PBEsol run on GeSe, ultrathin sheet finished: ionization energy = 4.31 eV
LDA run on As2Se3, ultrathin sheet, uniaxially strained by +2.4% along a shortest lattice vector finished: ionization energy = 5.39 eV
HSE06@PBE run on HgCdBr4, ultrathin sheet, uniaxial ΔL/L0 = +0.8% along the in-plane direction orthogonal to a shortest lattice vector finished: ionization energy = 7.86 eV
HSE06@PBE run on HfS2, ultrathin sheet, isotropic in-plane strain of +1.5% finished: ionization energy = 7.08 eV
HSE06@PBE run on MoSeTe, ultrathin sheet finished: ionization energy = 5.10 eV
HSE06@PBE run on GaTe, ultrathin sheet finished: ionization energy = 5.67 eV
r2SCAN run on Hf3SnS8, sheet finished: ionization energy = 6.87 eV
HSE06 run on NbReS4, sheet finished: ionization energy = 4.30 eV